First-principles data

1. Hf$_4$GeP$_7$ [Pm]: DFT-r2SCAN nearest-neighbour P–P distance 2.37 Å, Ge–P nearest-neighbor distance 2.43 Å, Hf–P nearest-neighbor distance 2.65 Å
2. Mn$_{13}$Er$_{10}$C$_{18}$ [I-43m]: DFT-r2SCAN nearest-neighbour C–C distance 1.39 Å, Mn–C nearest-neighbor distance 1.86 Å, nearest-neighbour Mn–Mn distance 2.24 Å, Er–C nearest-neighbor distance 2.46 Å
3. Cu$_9$Mg$_3$La$_2$ [C222]: DFT-r2SCAN volume per atom 16.6 Å³/atom
4. La$_5$Si$_3$N [I4/mcm]: DFT-r2SCAN (remark: metallic, and in good metals electrons carry most of the heat) B/G 1.87, compressional wave velocity 4.11 km/s, v$_t$ 2.30 km/s, average elastic wave velocity v$_m$ 2.56 km/s, T$_D$ 255 K, minimum lattice contribution to the thermal conductivity 0.55 W/m-K
5. gamma-erbium pyrosilicate: DFT-r2SCAN m$_h$* at 7° from [10−1] 2.2 m0, m$_h$* at 3° from [101] 3.4 m0, hole eff. mass (b direction) 4.0 m0
6. PdCs$_2$ICl$_3$ [Amm2]: r²SCAN+rVV10 formation energy from the elements -1.55 eV/atom
7. SrPd5P3 [Cmcm]: DFT-r2SCAN ρλ figure of merit along the worst transport axis 57.5 ×10⁻¹⁶ Ω m²
8. In$_2$Ni$_4$GdLa [Pmm2]: DFT-r2SCAN Bader partial charge averaged over La sites 1.29 e, Bader partial charge averaged over Gd sites 1.45 e, Bader partial charge averaged over Ni sites -0.49 e, Bader partial charge averaged over In sites -0.38 e
9. LiCuAu2 [P4/mmm]: DFT-r2SCAN Bader partial charge averaged over Li sites 0.87 e, Bader partial charge averaged over Cu sites 0.28 e, Bader partial charge averaged over Au sites -0.57 e
10. AlTi$_2$ [Pnma]: DFT-r2SCAN plasma frequency ω$_p$ 1.78 eV, root mean square (RMS) electron velocity on the Fermi surface 2.01 ×10⁵ m/s, bulk resistivity × electron mean free path 32.1 ×10⁻¹⁶ Ω m², smallest intraband plasma frequency 1.41 eV, ω$_p$,max 2.01 eV, best-axis ρλ 27.2 ×10⁻¹⁶ Ω m²
11. Pt$_2$YO$_4$ [I4$_1$/a]: DFT-HSE06 theoretical energy gap 0.00 eV
12. Nb$_2$HfGe [Cmcm]: DFT-r2SCAN interband ε$_2$ at 0.5 eV 82, interband ε$_2$ at 0.75 eV 59, interband ε$_2$ at 1 eV 43, interband ε$_2$ at 1.25 eV 34, interband ε$_2$ at 1.5 eV 34, interband ε$_2$ at 2 eV 23
13. TiHf$_2$N$_3$ [I4/mmm]: DFT-r2SCAN orbital-resolved DOS at E$_F$ for Hf 5d (eV⁻¹ per Hf atom) 0.31, orbital-resolved DOS at E$_F$ for Ti 3d (eV⁻¹ per Ti atom) 1.10, orbital-resolved DOS at E$_F$ for N 2p (eV⁻¹ per N atom) 0.089
14. ZrPdCuGa [F-43m]: DFT-r2SCAN unscreened Drude ħω_p 3.87 eV, lowest plasmon frequency 14.19 eV, threshold photon energy ħω_ib for interband absorption 0.43 eV, solar absorptance of an opaque sample 49 %, daylight transmittance of a 10 nm film 32 %, average interband ε₂ between 800 and 2500 nm 26
15. CuNiNb$_6$ [I4/mmm]: DFT-r2SCAN formation energy from the elements 0.03 eV/atom
16. MnAgTlBr$_6$ [P312]: r²SCAN+U+rVV10 formation energy from the elements -0.73 eV/atom
17. C$_{11}$H$_{14}$ClNO [P-1]: r²SCAN+rVV10 H–N nearest-neighbor distance 1.02 Å, C–H nearest-neighbor distance 1.08 Å, C–O nearest-neighbor distance 1.24 Å, nearest-neighbour C–C distance 1.39 Å, C–Cl nearest-neighbor distance 1.74 Å
18. Ni$_2$HfMg [Fm-3m]: DFT-r2SCAN reflectance at 450 nm 40 %, reflectance at 550 nm 39 %, reflectance at 633 nm 39 %, reflectance at 650 nm 38 %
19. ZrTiS4 [C2/m]: r²SCAN+rVV10 C44 51.4 GPa, C55 33.9 GPa, C66 19.2 GPa, C15 -9.9 GPa, C25 -6.8 GPa, C35 -37.9 GPa
20. MnS$_3$O$_9$ [Cc]: r²SCAN+U C46 -3.8 GPa
21. Hg3SbBr [R-3c]: r²SCAN+rVV10 DOS(E$_F$) (with SOC) 0.22 per eV per atom
22. Hf2Zn3Ga3 [Pmmm]: DFT-r2SCAN interband ε$_2$ at 0.5 eV 8.9, interband ε$_2$ at 0.75 eV 8.3, interband ε$_2$ at 1 eV 9.3, interband ε$_2$ at 1.25 eV 11, interband ε$_2$ at 1.5 eV 15, interband ε$_2$ at 2 eV 25
23. RuCdF$_6$ [R-3]: DFT-r2SCAN Bader partial charge averaged over Cd sites 1.57 e, Bader partial charge averaged over Ru sites 2.24 e, Bader partial charge averaged over F sites -0.64 e
24. Bi$_2$AuLa [I4/mmm]: r²SCAN+rVV10 zz component of the La electric-field-gradient tensor in its principal axis system -0.68 ×10²¹ V/m², EFG asymmetry parameter η at the La site 0.00, absolute value of the nuclear quadrupole coupling constant of lanthanum 3.41 MHz, highest La NQR frequency 0.730 MHz